Formula; Space group; System; Method; Remark; Result
HfAl; Cmcm; Al on Hf's site; r2SCAN + dilute-defect thermodynamics with r2SCAN vibrations; not checked against measurements; "log10 of the equilibrium defect concentration per lattice site at 400 °C in the stoichiometric crystal -9.6; log10 of the equilibrium defect concentration per lattice site at 400 °C with 0.2 at.% excess Al -2.7; log10 of the equilibrium defect concentration per lattice site at 400 °C with 0.2 at.% excess Hf -16.5"
coherently strained Nb film on clean Ti-terminated TiN(111); -; 3 atomic layers; r2SCAN+rVV10; the slab's magnetism may be an artefact; "work function Φ 4.65 eV; minimum interatomic distance between the first monolayer and substrate Ti 2.84 Å; Bader charge per atom in the first layer -0.32 e; magnitude of the topmost atomic layer's Hirshfeld magnetic moment per atom (spin only) 0.00 μB; εd − EF (top layer) 0.92 eV"
a free-standing (111) film of 4 cation layers cut from polar orthorhombic (Pca21) HfO2; -; polar axis c, with 4 H2O taken up on each face and 1 × (H⁺ taken off on the positive face and H⁺ added on the negative face) per 45 Å² cell; r2SCAN+rVV10; not checked against measurements; "mean bond distance to the cations for 2-coordinate OH on the positively polarised face 2.17 Å; mean net charge from Bader analysis of OH with 2 cation neighbours on the polarisation's positive face -0.69 e; mean bond distance to the cation for 1-coordinate H₂O on the positively polarised face 2.28 Å; avg. Bader partial charge of H₂O (bound to 1 cation, positive polar surface) -0.01 e"
a-InGaO (In:Ga = 1:2); -; "Ga atom (bonded to 4 O; to 5 O without the defect; 3.85 Å from the defect) at an O vacancy holding two H (charge 0; as two H on metals; the missing O was bonded to 1 In and 2 Ga; nearest metals Ga at 1.9 Å, In at 2.4 Å, In at 3.1 Å, Ga at 3.3 Å and Ga at 3.4 Å)"; DFT-r2SCAN; "such values missed their lab check; a learned potential made the glass; includes a lasting rearrangement of the glass"; "⁷¹Ga quadrupole coupling C_Q (eQV_zz/h) -23.4 MHz; EFG asymmetry parameter η 0.76"